* monoclinic Nb2O5(100) covered by α-Ti3AlC2(0001): r²SCAN+rVV10 (remark: this method failed a lab check: work of separation) ideal work of separation 4.50 J m⁻²